DFT results

[HSE06 on r2SCAN geometries] amorphous InGaZnO4 of low density (5.24 g/cm³), H atom (neighbours Zn at 1.62 Å (which has 4 O), In at 2.23 Å (4 O); nearest O at 2.76 and 2.97 Å) at an O vacancy holding one H (charge 0; as H on metal; the missing O was bonded to 1 In, 1 Ga and 1 Zn; nearest metals Zn at 1.9 Å, In at 2.3 Å, Ga at 3.2 Å, In at 3.7 Å and In at 3.8 Å) (remark: a learned potential made the glass; it may ionize in a larger cell; this form is never the stable one in HSE06): integrated s spin density within the atom's PAW sphere = 0.006 electrons
[transition-state theory on PBE0-D3(BJ)] gas-phase reaction B(NEtMe)3 + NH3 → B(NH2)(NEtMe)2 + HNEtMe (remark: not checked against measurements; the barrier from the reactants' complex may be much higher): common logarithm of the pseudo-unimolecular rate constant in s⁻¹ at 200 °C with the co-reactant at 100 Pa = -10.3, common logarithm of the pseudo-unimolecular rate constant in s⁻¹ at 300 °C with the co-reactant at 100 Pa = -8.1, common logarithm of the pseudo-unimolecular rate constant in s⁻¹ at 400 °C with the co-reactant at 100 Pa = -6.5
[HSE06 hybrid DFT] 2H-AlN, As replacing Al, charge -1, spin 1/2, about Cs symmetry, nucleus: Al with 4 N at 1.89 to 1.90 Å, 2.81 Å from the atom with the most spin, mean of 2 alike (remark: this charge is never the stable one): quadrupole coupling constant CQ(²⁷Al) = -1.68 MHz, quadrupole asymmetry parameter = 0.88, Voronoi spin population of the atom = 0.039 electrons, l = 1 component of the spin population in the atom's PAW sphere = 0.003 electrons, d-orbital spin population in the atom's PAW sphere = 0.007 electrons
[transition-state theory on HSE06-D3(BJ)//r2SCAN+rVV10] a-Al2O3 with a surface OH coverage of 7.2 per nm², reaction O-H* + WF6 → O-WF5* + HF at a full inhibitor layer of acetic acid (bound by AcOH + OH* → C2H3O2* + H2O; 5.4 per nm²), less one molecule per cell,, 1.11 nm² surface unit cell, gas-phase pressure of 10 Pa (remark: not checked against measurements; one patch of a glass that a learned potential made; the reference layer relaxed to a lower form; the slab has a lower form; with estimated vibrations): kB T² d ln k/dT for the reaction from the adsorbed state at 400 °C = 1.83 eV, log10 of the forward rate constant from the adsorbed state (s⁻¹) at 400 °C = -2.7, log10 of the reverse rate constant in s⁻¹ at 400 °C = 7.2, log10 of the reactive sticking probability at 400 °C = -14.9
[r2SCAN+rVV10//rev-vdW-DF2] CH3CH2CH2* → CH3CHCH2* + H* on Ru(0001) (remark: the same calculation in rev-vdW-DF2 missed its lab check): activation barrier relative to the adsorbed reactant = 0.09 eV
[r2SCAN+rVV10] AlCl3 on an initially clean (110) surface of IrO2, adsorbed without dissociation, 0.83/nm² (remark: this method missed its lab check; partly dissociated, with a bond stretched by over 18%; the thin slab distorts; counts from the monomer, though the vapour can be largely dimers): E_slab+ads − E_slab − E_ads,free = -4.27 eV
[HSE06 hybrid DFT] monoclinic HfO2 (space group P21/c, monoclinic), complex of interstitial H and Al replacing Hf, charge +1, spin 1/2, about C1 symmetry, nucleus: H with 1 O at 0.97 Å, part of the defect, 3.09 Å from the atom with the most spin (remark: a lower, rearranged state exists): ¹H isotropic hyperfine coupling constant = -0.62 MHz, axial component b of the ¹H hyperfine tensor (with A∥ = a + 2b) = 2.14 MHz, Voronoi spin population of the atom = 0.000 electrons
[r2SCAN meta-GGA] low quartz (SiO2), complex of interstitial Li and N replacing O, charge 0, atom: Li with 1 N at 1.93 Å, 3 O at 2.00 to 2.02 Å and 2 Si at 2.52 to 2.60 Å, part of the defect: QTAIM atomic charge of Li in the ground state = 0.86 e
[ωB97X-D3(BJ)] gas-phase protolysis Si(CH3)3(N(CH3)2) + HCl → SiCl(CH3)2(N(CH3)2) + CH4: Si–C bond distance (reacting bond, first reactant) = 1.87 angstrom, Mayer bond order of the first reactant's reacting silicon–carbon bond = 1.13, Si partial charge in the first reactant (Hirshfeld scheme) = 0.41 e, d(H–Cl) of the reacting bond in the second reactant = 1.28 angstrom, Mayer bond order (MBO) of the reactive H–Cl bond in the second reactant = 0.99
[r2SCAN+rVV10] Hf0.5Zr0.5O2 + 6.25 at.% Gd (cation basis), orthorhombic Pbca, antipolar, with 1.56% of O sites empty to balance the dopant charge, Hf15Zr15Gd2O63 SQS supercell, one configuration, matched to the polar phase's (111) plane at -1% biaxial strain, own lowest-energy orientation: average effective coordination number of O = 3.4, mean bond length at O sites = 2.136 angstrom
[PBEsol on HSE06 geometries] beta-Si3N4, complex of a N vacancy and B replacing Si, charge -1, spin 1/2, on the N site with 3 Si at a mean 1.73 Å, about Cs symmetry, nucleus: Si with 3 N at 1.81 to 1.83 Å, with the most spin, mean of 2 alike (remark: this charge is never the stable one): Voronoi spin population of the atom = 0.276 electrons
[r2SCAN-D4//ωB97X-D3(BJ)] gas-phase dissociative electron attachment e⁻ + MoMeF3 → MoMeF2 + F⁻ (remark: not checked against measurements): thermochemical threshold at 0 K = 1.94 eV
[r2SCAN-D4//PBE0-D3(BJ)] gas-phase reaction Rh(acac)(cod) → Rh(CH3)(cod) + CH3C(O)CHCO, acac: acetylacetonate, cod: 1,5-cyclooctadiene (remark: the same calculation in ωB97M-V missed its lab check on main-group barriers; the saddle lies below the separated products; a bond opens before this saddle, over an unknown barrier): transition-state enthalpy relative to reactants at 298 K, one step = 158.2 kJ/mol
[CCSD(T)//ωB97X-D3(BJ)] the gas-phase dissociative ionization e⁻ + NCl3 → NCl2 + Cl⁺ + 2 e⁻ (remark: not checked against measurements): thermochemical threshold at 0 K = 14.35 eV
[r2SCAN on r2SCAN+rVV10 geometries] amorphous TiSi2O6, one H2 molecule, at one cell's bottleneck, in a ring of 3 Ti, 4 Si and 7 O atoms, centred 2.22 Å from the nearest atom of the undisturbed glass, closest contact H to O 2.05 Å (remark: not checked against measurements; a learned potential made the glass): overall permeation barrier along the optimal minimum-energy path (MEP) through the glass, referenced to the isolated gas species = 0.44 eV, diffusion barrier (highest point on the lowest-barrier path through the glass, relative to the lowest-energy site) = 0.53 eV
[LAK on r2SCAN geometries] amorphous 4:2:3 indium-gallium-zinc oxide, O atom (bonded to 1 In and 2 Zn; 3.58 Å from the defect) at an O vacancy (charge 0; the missing O was bonded to 3 In and 1 Zn; nearest metals In at 1.9 Å, In at 2.2 Å, Zn at 2.3 Å, In at 2.3 Å and Zn at 3.2 Å) (remark: such values missed their lab check; a learned potential made the glass; it may ionize in a larger cell): nuclear quadrupole coupling constant C_Q of ¹⁷O = 3.77 MHz